{"formula": "Pd3Ca2", "sg": "Immm", "xc": "r²SCAN", "net magnetic moment [μB/atom]": 0.00}
{"formula": "ScMnBi2O6", "sg": "C2/c", "xc": "r²SCAN", "net magnetic moment [μB/atom]": 0.00}
{"formula": "Ga2InY2", "sg": "P4/mbm", "xc": "r²SCAN", "net magnetic moment [μB/atom]": 0.00}
{"formula": "NbHfN", "sg": "P4/nmm", "xc": "GGA-PBEsol", "net magnetic moment [μB/atom]": 0.00}
{"formula": "Sr2TeBr2", "sg": "P-3m1", "xc": "r2SCAN+rVV10", "net magnetic moment [μB/atom]": 0.00}
{"formula": "Pd4Rb3F12", "sg": "Im-3m", "xc": "r²SCAN", "net magnetic moment [μB/atom]": 0.00}
{"formula": "CdZn2Te3", "sg": "Cc", "xc": "r2SCAN+rVV10", "net magnetic moment [μB/atom]": 0.00}
{"formula": "L10 PdAu", "sg": "P4/mmm", "xc": "r²SCAN", "net magnetic moment [μB/atom]": 0.00}